DFT results

Ti3CN [R3m] / GGA-PBE / DOS near EF (about ±0.2 eV): 0.656 states/eV per atom / spin polarisation of the electronic states near the Fermi level: -2.11 % / maximum local spin moment: 0.148 Bohr magnetons